Calculated properties

crystal, symmetry, system, theory, result
CGaTi3, Cmmm, -, HISS, DOS near EF (about ±0.4 eV) 0.424 states/eV per atom
ordered Zr4Zn0.5Cd1.5O, P1, -, r2SCAN, DOS near EF (about ±0.4 eV) 0.747 states/eV per atom; enthalpy of mixing ΔH_mix from the C2/m end members Zr4Zn2O and Zr4Cd2O 15.00 meV per atom
Cd5Rh2, Pbam, "neutral Cd vacancy (site 3 of 3), 28-atom host supercell", LDA, DOS near EF (about ±0.4 eV) 0.379 states/eV per atom
TiW, R3, -, MVS, DOS near EF (about ±0.4 eV) 0.810 states/eV per atom
RuBi2, Pnnm, -, r2SCAN, "DOS near EF (about ±0.4 eV) 0.322 states/eV per atom; G_VRH 64.08 GPa; polycrystalline Young's modulus (Hill) 159.2 GPa; ν_VRH 0.242; longitudinal sound speed in the polycrystalline material 3.972 km/s; speed of sound (shear waves, polycrystal) 2.317 km/s"
Sn4TaTi, I4/mcm, "neutral Sn self-interstitial, 24-atom host supercell", MGGAC, DOS near EF (about ±0.4 eV) 0.475 states/eV per atom
LaZnC, C2/m, "Au substituting for Zn, 1 in 8", vdW-DF-C09, DOS near EF (about ±0.4 eV) 0.690 states/eV per atom
CuHf3Te2Ti3, P-62m, -, vdW-DF2, DOS near EF (about ±0.4 eV) 0.773 states/eV per atom
AgCo2Cu3, P3m1, "Ni incorporated on the Cu sublattice (next to 3 Ag and 9 Cu), with 16.7% nickel", PBEsol, DOS near EF (about ±0.4 eV) 0.685 states/eV per atom; DOS spin polarization near EF -38.01 %; cell spin magnetic moment 6.538 μ_B; largest local spin magnetic moment μ_spin 1.680 μ_B
MoPdSe6Zr, Cm, -, HSE06, DOS near EF (about ±0.4 eV) 0.167 states/eV per atom
C2PSbSc4, P-6m2, -, LDA, DOS near EF (about ±0.4 eV) 0.262 states/eV per atom
CaSiZn, P63/mmc, -, PBEsol, DOS near EF (about ±0.4 eV) 0.274 states/eV per atom